[PBEsol] 4H-ZnSe (P63mc): a = 3.984 angstrom, c = 13.05 angstrom, density = 5.348 g/cm^3, average nearest-neighbor distance = 2.440 angstrom, minimum first-shell coordination distance d_min of Se = 2.440 angstrom, longest Se–X distance (X = first-shell neighbor) = 2.447 angstrom; vs experiment: ZnSe (F-43m): density = 5.27 g/cm³ (Irtran 4)
[PBE+U] orthorhombic Na2MnNiO3 (P212121): a = 6.306 angstrom, b lattice parameter = 6.324 angstrom, c = 9.518 angstrom
[r2SCAN] trigonal Sc2InN3 (P-3m1): a = 3.232 angstrom, c = 15.64 angstrom, density = 5.791 g/cm^3, average nearest-neighbor distance = 2.262 angstrom, minimum first-shell coordination distance d_min of N = 2.244 angstrom, longest N–X distance (X = first-shell neighbor) = 2.315 angstrom
[LDA] Sc2Ga2AlN5 (R3m): a = 3.021 angstrom, c = 36.76 angstrom, density = 5.598 g/cm^3, average nearest-neighbor distance = 2.116 angstrom
[PBE] tetragonal LiTlSn2As4 (I-4), under 3 GPa: a = 6.027 angstrom, c = 11.81 angstrom, density = 5.794 g/cm^3, average nearest-neighbor distance = 2.517 angstrom, mean Tl-site bond distance (CN = 4) = 2.704 angstrom
[PBEsol] layered alpha-lithium aluminate, under biaxial strain of -0.5% in the (0001) plane: a = 2.789 angstrom, c = 14.21 angstrom, density = 3.431 g/cm^3, average nearest-neighbor distance = 1.956 angstrom, minimum first-shell coordination distance d_min of Li = 2.096 angstrom, longest Li–X distance (X = first-shell neighbor) = 2.096 angstrom; vs experiment: unstrained LiAlO2 (α, R-3m): a = 2.799, c = 14.18 Å, density = 3.401 g/cm³
[PBE] rhombohedral YFe3 (R-3m), under biaxial strain of +0.8% in the (0001) plane: a = 5.130 angstrom, c = 24.14 angstrom, density = 6.966 g/cm^3, average nearest-neighbor distance = 2.581 angstrom, minimum first-shell coordination distance d_min of Fe = 2.446 angstrom, longest Fe–X distance (X = first-shell neighbor) = 2.574 angstrom; vs experiment: unstrained YFe3 (PuNi3 type, R-3m): a = 5.133, c = 24.6 Å
[PBEsol] rhombohedral Li8HfO6 (R-3), under biaxial strain of +1.2% in the (0001) plane: a = 5.506 angstrom, c = 15.22 angstrom, density = 4.112 g/cm^3, average nearest-neighbor distance = 1.942 angstrom, minimum first-shell coordination distance d_min of Li = 1.897 angstrom, longest Li–X distance (X = first-shell neighbor) = 2.621 angstrom
[PBE] tetragonal V4FeAl (P4/mcc): a = 5.813 angstrom, c = 4.900 angstrom
[PBEsol] Zn2ScAl3O8 (R-3m): a = 5.774 angstrom, c = 14.62 angstrom, density = 4.541 g/cm^3, average nearest-neighbor distance = 1.939 angstrom
[r2SCAN] hexagonal La2Y2Si3 (P-6m2), under 3 GPa: a = 4.709 angstrom, c = 10.95 angstrom, density = 4.264 g/cm^3, average nearest-neighbor distance = 2.742 angstrom, minimum first-shell coordination distance d_min of Y = 2.719 angstrom, longest Y–X distance (X = first-shell neighbor) = 2.979 angstrom
[rev-vdW-DF2] rhombohedral GeSi2C2 (R3m), under 6 GPa: a = 2.865 angstrom, c = 51.46 angstrom, density = 4.163 g/cm^3, average nearest-neighbor distance = 1.891 angstrom, minimum first-shell coordination distance d_min of Si = 1.798 angstrom, longest Si–X distance (X = first-shell neighbor) = 1.952 angstrom